## clean β-Si₃N₄(0001) surface, F atom (bonded to Si of the surface) of reacted SiF4 (split into F3Si (on N and Si) and F (on Si)), adsorption density 0.67 nm⁻²
r²SCAN+rVV10 results
remark: the surface is metastable, as it has a lower form; other products may be lower
adsorbate–surface F–Si bond length: 1.57 angstrom
height above the topmost non-hydrogen atom of the adsorbate-free surface: 1.1 angstrom